Computed values

[RPBE ΔSCF on r2SCAN+rVV10 geometries] bare RuAl (110) substrate, surface Al atom (bonded to 6 Ru and 4 Al, and to F and C of the adsorbate; level with the adsorbate-free surface's top heavy atom) beside reacted hexafluorobutadiene (split into 3 × F (on Al and Ru) and C4F3 (on Al and Ru)), coverage = 1.00/nm2 (remark: its lab check passed, but had no case like this; other products may be lower): EB(Al 2p3/2) − EB(substrate Al 2p3/2) = 1.14 eV